BEEF-vdW predicts that La5Nb2O12 (C2/m) (remark: doubtful: it includes the strain energy of another functional's geometry) has a formation energy of -3.34 eV per atom.
r²SCAN gives TaRh2Zn (I4/mmm) a formation energy of -0.65 eV per atom.
r²SCAN+rVV10 predicts that NbMoSi (Pnma) has a formation energy of -0.54 eV per atom.
PET-OMat-S (machine-learned potential) gives Ag2PbMnCl6 (R-3) a formation energy of -1.01 eV per atom.
SCAN+rVV10 gives BiInTeS2 (Pm) a formation energy of -0.39 eV per atom.
BEEF-vdW predicts that SrAuAs (I41md) (remark: doubtful: it includes the strain energy of another functional's geometry) has a formation energy of -0.84 eV per atom.
HSE06 gives CsRb2Mg12As9 (Cmmm) a formation energy of -0.77 eV per atom.
r²SCAN gives Cu3AgHg2Sn2S4Se4 (P1) a formation energy of -0.32 eV per atom.
r²SCAN predicts that Ba2IrO4 (I4/mmm) has a formation energy of -2.12 eV per atom.
HSE06 gives Ca2PdPtIn (C2) a formation energy of -0.90 eV per atom.
PBEsol predicts that LaY2AlO6 (R3) has a formation energy of -3.44 eV per atom.
PBEsol predicts that BiAsS3 (Pnma) has a formation energy of -0.27 eV per atom.